First-principles data

- Pd$_{2}$B (I4/mcm), fixed Co$_{2}$B cell: r²SCAN electronic density of states near the Fermi level (within about 0.4 eV) 0.300 states/eV per atom, shear modulus (VRH average) 184.6 GPa, Young's modulus (Voigt–Reuss–Hill average) 517.1 GPa, elastic stiffness coefficient c$_{11}$ 1143 GPa, elastic stiffness coefficient c$_{12}$ 808.5 GPa, elastic stiffness coefficient c$_{13}$ 695.6 GPa
- ordered MoSe$_{1.5}$Te$_{0.5}$ (P$\bar{1}$), ordered P$\bar{1}$ structure with 41% unlike-atom pairs: r²SCAN electronic density of states near the Fermi level (within about 0.4 eV) 0.268 states/eV per atom
- Zr$_{8}$Pt$_{4}$Zn$_{3}$Hg (Immm): GGA-PBEsol electronic density of states near the Fermi level (within about 0.4 eV) 0.961 states/eV per atom
- Sr$_{2}$Ca$_{2}$Ga$_{3}$GeN$_{4}$ (Pm): MS-B86bl electronic density of states near the Fermi level (within about 0.4 eV) 0.170 states/eV per atom